The point defect S_{P} in monoclinic B2PAs in No. 8 (+1.2% (10-10) biaxial strain ({211} of the parent cubic lattice), 1 out of 9 replaced) was studied in WC, where its calculated widest gap near the Fermi level equals 0.841 eV and its calculated gap between filled and empty levels equals 0.000 eV.